DFT results

## W2CoB2 in Immm, r2SCAN structure, axes a < b < c
GGA-PBEsol results
mean Fermi velocity: 4.14 ×10⁵ m/s